- GaHf2 in I4/mcm: HSE06 density of electronic states g(E) within roughly 0.2 eV on either side of the Fermi level 0.735 states/eV per atom
- Ge3NiSr in I4mm: N12 density of electronic states g(E) within roughly 0.2 eV on either side of the Fermi level 0.325 states/eV per atom
- CuTlO2 in R-3m: rev-vdW-DF2 density of electronic states g(E) within roughly 0.2 eV on either side of the Fermi level 0.728 states/eV per atom, ⟨v_F⟩ 1.466 10⁵ m/s
- CHfN3Nb3 in Pm-3m: LDA (VWN) density of electronic states g(E) within roughly 0.2 eV on either side of the Fermi level 0.456 states/eV per atom
- TiRuRhGe in F-43m, on the lattice of MnRuRhGe: WC density of electronic states g(E) within roughly 0.2 eV on either side of the Fermi level 1.203 states/eV per atom, ⟨v_F⟩ 1.949 10⁵ m/s
- SbSeZr in Immm: LDA (VWN) density of electronic states g(E) within roughly 0.2 eV on either side of the Fermi level 0.202 states/eV per atom
- TiIrGeSi in P4mm: SG4 density of electronic states g(E) within roughly 0.2 eV on either side of the Fermi level 0.563 states/eV per atom, ⟨v_F⟩ 3.694 10⁵ m/s
- TiNbMo3Al in Amm2: LDA density of electronic states g(E) within roughly 0.2 eV on either side of the Fermi level 0.983 states/eV per atom
- Al2Cu3 in I4/mmm, fixed Pd3Al2 cell: r²SCAN-L density of electronic states g(E) within roughly 0.2 eV on either side of the Fermi level 0.216 states/eV per atom
- SSc2 in P6_3/mmc: HSE06 density of electronic states g(E) within roughly 0.2 eV on either side of the Fermi level 1.218 states/eV per atom
- HfNb2Ta2 in C2/m: r2SCAN density of electronic states g(E) within roughly 0.2 eV on either side of the Fermi level 1.332 states/eV per atom
- TaW2 in Fd-3m, fixed TaV2 cell: TPSS density of electronic states g(E) within roughly 0.2 eV on either side of the Fermi level 0.889 states/eV per atom